Calculated properties

We ran PET-MAD-S 1.6 (machine-learned potential) on KAsS$_3$ (space group Immm, no. 71) and found that its E$_{form}$ is -0.60 eV/atom.

We ran r²SCAN on CaBiO2Br (space group C2/m) and found that its E$_{form}$ is -2.01 eV/atom.

We ran r²SCAN on Cu2AgSn6 (space group C2/m) and found that its E$_{form}$ is 0.16 eV/atom.

When PbGeAs2O8 (space group C2/m) is calculated with GGA-PBEsol, the E$_{form}$ is -1.35 eV/atom.

We ran r2SCAN+SOC on CaAgBi (space group P63mc) and found that its E$_{form}$ is -0.63 eV/atom.

We ran LDA on Mg4Zn3CdSe8 (space group C2) and found that its E$_{form}$ is -0.90 eV/atom.

We ran MACE-MPA-0+D3(BJ) (machine-learned potential) on In2Al2P3Sb (space group Cm) and found that its E$_{form}$ is -0.27 eV/atom.

We ran LDA on Pd$_2$Ca$_2$TeSeO$_{12}$ (space group C2, no. 5) (remark: doubtful: it includes the strain energy of another functional's geometry) and found that its E$_{form}$ is -1.67 eV/atom.